Simulation summary

Within RPBE, the (001) surface of Ni7Pd3Au2 [P-1] (remark: on (001), next to Au and Ni) is found to have a RPBE energy of O2 fragments coadsorbed on neighboring sites of -0.10 eV.